mBJ run on BaHfSi3O9 [P-6c2] finished: hole mass (harmonic mean over directions) = 3.711 m_e
GLLB-SC run on titanium dioxide (TiO2) [No. 180], (10-10) plane strained biaxially by -1% (remark: doubtful) finished: hole mass (harmonic mean over directions) = 2.165 m_e; vs observed: unstrained TiO2 (anatase, I41/amd): hole mass 0.8 m_e
DFT-LDA run on scandium tantalate (ScTaO4) [No. 65] finished: hole mass (harmonic mean over directions) = 2.030 m_e
GGA-PBEsol run on Sc3GaAl4O12 [No. 146] finished: hole mass (harmonic mean over directions) = 1.058 m_e
GGA-PBEsol run on Li2MnO2F [No. 9], (001) plane strained biaxially by +1% (remark: doubtful: the gap is so narrow that the bands may be inverted) finished: hole mass (harmonic mean over directions) = 1.552 m_e
r²SCAN run on YAl3O6 [No. 12] (remark: doubtful) finished: hole mass (harmonic mean over directions) = 1.791 m_e
r²SCAN run on MgCdZnO3 [P21], +1.5% biaxial strain in the (001) plane finished: hole mass (harmonic mean over directions) = 0.808 m_e, energy relative to the unstrained cell = 1.813 meV/atom, mean in-plane stress, positive in tension = 1.413 GPa
GGA-PBEsol run on HfSn3O8 [No. 10], (001) plane strained biaxially by +1.2% finished: hole mass (harmonic mean over directions) = 1.587 m_e, energy relative to the unstrained cell = 2.818 meV/atom, mean in-plane stress, positive in tension = 3.214 GPa
PBE+D3(BJ) run on chalcostibite CuSbS2 [Pnma], +1.6% biaxial strain in the (001) plane, other dimensions held finished: hole mass (harmonic mean over directions) = 3.374 m_e
revTPSS run on hafnium silicate (HfSiO4) [No. 46], at 3 gigapascals (remark: doubtful) finished: hole mass (harmonic mean over directions) = 2.228 m_e
GGA-PBEsol run on YScTaNbO8 [No. 3], ε_[001] = -1.2%, uniaxial finished: hole mass (harmonic mean over directions) = 1.859 m_e, energy relative to the unstrained cell = 1.220 meV/atom, uniaxial stress, positive in tension = -2.566 GPa
GGA-PBE run on arsenopyrite (iron arsenic sulfide) (remark: doubtful) finished: hole mass (harmonic mean over directions) = 1.541 m_e
GGA-PBE run on W2MoO9 [Cmmm], at 5 GPa (remark: doubtful) finished: hole mass (harmonic mean over directions) = 1.879 m_e
DFT-LDA run on Hf2PtS2Se4 [No. 156] (remark: doubtful: the gap is so narrow that the bands may be inverted) finished: hole mass (harmonic mean over directions) = 0.257 m_e
GGA-PBE run on Ba2ZrTiO6 [P4/mmm], at 16 GPa (remark: doubtful) finished: hole mass (harmonic mean over directions) = 1.144 m_e
GGA-PBE run on MoSeTe [No. 187] (remark: doubtful) finished: hole mass (harmonic mean over directions) = 1.032 m_e
LAK run on SbB5N6 [No. 8] finished: hole mass (harmonic mean over directions) = 1.219 m_e
GGA-PBEsol run on lead hafnate (PbHfO3) [No. 221], in the PbTiO3 lattice finished: hole mass (harmonic mean over directions) = 0.381 m_e
GGA-PBEsol run on ordered Sn0.5Ge0.25Si0.25O2 [No. 65], ε_[010] = +0.75%, uniaxial (remark: doubtful: the differences between the cells may be largely numerical noise or rounding) finished: hole mass (harmonic mean over directions) = 1.380 m_e
TPSS run on bismuth tantalate (BiTaO4) [No. 65] finished: hole mass (harmonic mean over directions) = 0.413 m_e
GGA-PBEsol run on Y2Sc2InN5 [No. 160] finished: hole mass (harmonic mean over directions) = 0.411 m_e
r²SCAN+rVV10 run on Sc3InGa2N6 [Cm] finished: hole mass (harmonic mean over directions) = 0.698 m_e
r²SCAN run on LaBiAl2O6 [No. 155] finished: hole mass (harmonic mean over directions) = 1.817 m_e
GGA-PBE run on HfZr2O6 [No. 5], ε_[001] = -3%, uniaxial (remark: doubtful) finished: hole mass (harmonic mean over directions) = 1.852 m_e